interface of Ga₀.₄₃₇₅Al₀.₅₆₂₅As with Al₀.₄₃₇₅In₀.₅₆₂₅P grown on GaAs(001) by HSE06+SOC => conduction band step from the first layer to the second layer -0.130 eV, valence band step from the second layer to the first layer 0.377 eV, computed bandgap of the first layer 1.956 eV, computed bandgap of the second layer 2.203 eV
Fm-3m CaSe(100) on I-43m Li3NbO4(100) by r2SCAN+rVV10 => W_sep 0.52 J m⁻², smallest cross-interface atomic separation 2.47 Å, interface dipole potential step ΔV 0.66 eV